- monoclinic Ba2V2O7 (space group C2/m, no. 12): r²SCAN (remark: has imaginary modes) maximum imaginary frequency in the phonon spectrum (given as negative) -27 1/cm, max. phonon frequency 951 1/cm, highest Γ-point LO phonon wavenumber 950 1/cm
- Ba3Se4I2 (space group C2/c), at 300 K: r2SCAN+rVV10 lattice contribution to the thermal conductivity along a within one grain of size 100 nm 0.60 W m-1 K-1, b-axis lattice thermal conductivity of a single 100 nm grain 0.53 W m-1 K-1, intragranular κ_lat along the c axis (grain size 100 nm) 0.53 W m-1 K-1